Simulation summary

compound, system, theory, remark, result
F-43m SiGe(110) on P63/mmc AgCoO2(10-10), -, r2SCAN+rVV10 with HSE06 band edges, -, valence band offset of the film with respect to the substrate 1.42 eV; conduction band offset of the film with respect to the substrate -0.37 eV
cubic HfRu (110)/tetragonal MgF2 (110) interface, -, r2SCAN+rVV10, this method failed a lab check: work of separation, work of interfacial separation 0.90 J/m2
Cmcm Hf3AlN(010) on P3121 Se(10-10), -, r2SCAN+rVV10, this method failed a lab check: work of separation, work of interfacial separation 4.68 J/m2
NaCl-type HoN (100)/rhombohedral ZnSnF6 (11-20) interface, -, r2SCAN+rVV10, -, work of interfacial separation 1.07 J/m2; shortest interfacial contact distance 2.17 Å; dipole potential step across the interface -2.92 eV
P42/nmc ZrO2(100) on Pm-3m SrMnO3(100), -, r2SCAN+rVV10, -, work of interfacial separation 2.22 J/m2; shortest interfacial contact distance 1.91 Å; dipole potential step across the interface -1.59 eV
single-layer PtSe2 supported on Mg (0001), -, r2SCAN+rVV10, the sheet didn't stay whole, work of separation without relaxation 1.376 J/m2; sheet-to-surface distance 2.228 Å; contact work function 3.742 eV; shift of the vacuum level caused by the 2D overlayer 1.257 eV
"film of crystalline W3TiN4 on a-Al2O3, with 4.5 O/nm² at the interface", -, r2SCAN with HSE06 band edges, a learned potential made the glass; doubtful, hole Schottky barrier 3.499 eV
single-layer MoSSe (S side down) supported on Ta2Se, -, r2SCAN+rVV10, -, work of separation without relaxation 0.370 J/m2; sheet-to-surface distance 3.253 Å; contact work function 3.764 eV; shift of the vacuum level caused by the 2D overlayer 0.068 eV
Ge→N substitution at the NiGe(101)/Ge(111) junction interface, areal density 1.79 × 10¹⁴ cm⁻², HSE06, another sort of site lies lower; an idealized interface; the same calculation in r2SCAN failed its lab check, interfacial segregation energy (Ge bulk reference) -2.15 eV; segregation energy from bulk NiGe -2.56 eV; energy to move the dopant from the germanium interior to the NiGe interior 0.41 eV
tetragonal Cr5B3 (112)/monoclinic YNbO4 (22-1) interface, -, r2SCAN+rVV10, this method failed a lab check: work of separation, work of interfacial separation 2.28 J/m2
Pt(001) on ZrSiO4(100) (zircon structure), -, r2SCAN+rVV10, this method failed a lab check: a work of adhesion's change between two substrates, work of separation (WoS) 1.13 J/m2; metal–substrate work of adhesion W_a (not exceeding 2σ_metal) 1.13 J/m2; contact angle θ 123 degrees
AuSn/Ge (100) metal-semiconductor junction, -, r2SCAN with HSE06 band edges, this method failed its lab check, electron Schottky barrier 0.68 eV; hole Schottky barrier -0.03 eV
TaSn2 on 6H-SiC(0001), -, r²SCAN, -, interfacial energy 1.51 J/m2
Zn0.8125Cd0.1875S/ZnS on Zn0.8125Cd0.1875S(110), -, HSE06+SOC, -, conduction band offset of the second layer with respect to the first layer 0.180 eV; valence band offset of the first layer with respect to the second layer -0.038 eV; calculated energy gap of the first layer 3.035 eV; calculated energy gap of the second layer 3.177 eV
orthorhombic In4Se3 (010)/B3 BeTe (100) interface, -, r2SCAN+rVV10 with HSE06 band edges, -, valence band offset of the film with respect to the substrate -0.06 eV; conduction band offset of the film with respect to the substrate -1.82 eV
interface of In0.1875Al0.0625Ga0.75As with InxAl1−xAs (x = 0.1875) on a (001) GaAs0.8125Sb0.1875 substrate, -, HSE06+SOC, -, conduction band offset of the second layer with respect to the first layer 0.491 eV; valence band offset of the first layer with respect to the second layer 0.426 eV; calculated energy gap of the first layer 1.054 eV; calculated energy gap of the second layer 1.971 eV